Simulation summary

monoclinic ScRh$_{6}$C$_{2}$S$_{2}$ in Pm, (100) biaxial strain, ε = +1% | PBEsol | volume 13.1 Å³ per atom
hexagonal Y$_{3}$CF$_{5}$ in P$\bar{6}$2m | PBE | calculated smallest direct gap 1.339 eV
ZnSiN2 in R3m | PBE+D3(BJ) | lowest optical phonon at the zone centre (negative if imaginary) 163.8 cm⁻¹
rhombohedral TaSi$_{4}$C$_{5}$ in R3m | PET-MAD-S 1.6 (machine-learned potential) | lowest optical phonon at the zone centre (negative if imaginary) 95.67 cm⁻¹
ZrTiSi4 in F222, +2.25% shear strain between [010] and [100] | PBE | density of states within about 0.2 eV of the Fermi level 0.365 states/eV per atom | energy relative to the unstrained cell 2.376 meV/atom | shear stress 2.147 GPa
PbCdSSe in R3m, +1% uniaxial strain along [0001] | PBEsol | calculated smallest direct gap 0.877 eV
monoclinic Al$_{3}$Nb$_{3}$N$_{8}$ in Pm | rev-vdW-DF2 | mean electron mass 1.08 electron masses
tetragonal Cd$_{3}$F$_{2}$Br$_{4}$ in I4/mmm, +2.4% equibiaxial strain in (001), other strain components zero | PBEsol | mean electronic relative permittivity 3.331